DFT results

| Formula | Case | Theory | Remark | Energy of the transition state relative to the neutral passivated site alone and a hole at the valence edge of GaAs [eV] | Energy of the final state relative to the neutral passivated site alone and a hole at the valence edge of GaAs [eV] |
|---|---|---|---|---|---|
| Ga dangling bond with two As and one O back-bond near the Al₂O₃/Ga-terminated GaAs(001) interface | 0.5 Å into the GaAs from interface 2, the lower cation-terminated (001) face of GaAs against Al2O3, total charge +1, reaction: Ga-H → bare Ga + H in a nearby bond | hybrid DFT (HSE06) | one path at one site in one model; not checked against measurements | 1.59 | 1.46 |